Fe4Co3Pd (Cmmm) was studied in PET-OMat-S (machine-learned potential), where its bulk modulus equals 169 GPa.

Li2InHg (Fm-3m) (at 2 GPa) was studied in GGA-PBEsol, where its bulk modulus equals 48 GPa.